Q: What does HSE give for an O atom (bonded to 1 Si at 1.59 Å and 1 Hf at 1.96 Å with an angle of 154°; 3.2 Å from the defect's centre; 1.5 Å into the amorphous SiO2 from the interface) at an O vacancy with added 2 H (charge 0; 1.2 Å into the monoclinic HfO2 from the interface) in a stack of layer of (001)-oriented m-HfO2 with an amorphous SiO2 underlayer (remark: one small model of the interface)?
A: The q_O (IAO, ground state) is -0.82 e.